Zr2Si (space group #139) by DFT-HSE06 (remark: doubtful: it includes the strain energy of another functional's geometry) -> formation energy -0.7 eV per atom [observed: Zr2Si (CuAl2 type, I4/mcm): formation enthalpy -50 kcal/mol (298 K)]
Ta2Pd3 (space group #139), (1 1 0) surface, 7.9 Å film by HSEsol -> work function Φ 4.3 eV
InGa2AsSb2 (space group P3m1) by DFT-r2SCAN -> a-axis lattice constant 4.315 angstrom, c lattice constant 21.43 angstrom
Al2SiO5 (space group Pnnm, orthorhombic), bismuth substitutional on aluminum (6-fold site), 1 in every 8 substituted by optB88-vdW -> calculated widest DOS gap near the Fermi level E_F 3.716 eV, calculated gap between the highest occupied and lowest unoccupied levels 3.716 eV [observed: undoped Al2SiO5 (andalusite, Pnnm): band gap 9.2 eV (300 K, normal-incidence specular reflectance)]
Na2Li2RuO4 (space group #12) by r2SCAN+rVV10 (remark: not the ground state) -> maximum site-projected spin moment 1.269 μ_B
Ba2Pb (space group Pnma) by N12-SX -> calculated energy band gap 0.2 eV
Ga2TaSbO8 (space group #65), Sn_Ga defect, 1 in 8 by DFT-PBEsol (remark: doubtful) -> total spin moment per cell 0.177 μ_B, maximum site-projected spin moment 0.035 μ_B
CoPt5 (space group #123), (1 1 0) surface, 7.7 Å film by DFT-HSE06 (remark: doubtful: it includes the strain energy of another functional's geometry) -> γ_surf 2.0 J m-2
Ni4Al2Si5Ge (space group #1) by SevenNet-l3i5 (machine-learned potential) -> isotropic shear modulus μ (Hill approximation) 42.75 GPa, E_Hill 116.7 GPa, maximum phonon frequency at Γ (simulation cell) 375.5 1/cm, mixing energy relative to Ni2AlGe3 and Ni2AlSi3 in the C2221 structure 0.063 meV/atom, ν_H 0.365, longitudinal sound velocity v_l (polycrystalline) 6.240 km/s
NdRh2P2 (space group P4/nmm), (100) surface, 4.1 Å film by DFT-PBEsol -> avg. NN distance r_NN 2.438 angstrom, vertical distance between the film's topmost and bottommost nuclei 2.335 angstrom, shortest interatomic distance d_min 2.288 angstrom
PbTe (space group #194), (11-20) surface, 11.2 Å film by DFT (LDA) -> work function Φ 4.5 eV [observed: PbTe (cubic, Fm-3m): work function 5 eV (298 K)]
ordered In0.8Ga0.2N (space group #44), V_N^0 defect (next to 4 In), 30-atom cell, from the pure elements by DFT-HSE06 (remark: doubtful: it includes the strain energy of another functional's geometry) -> E_form 1.7 eV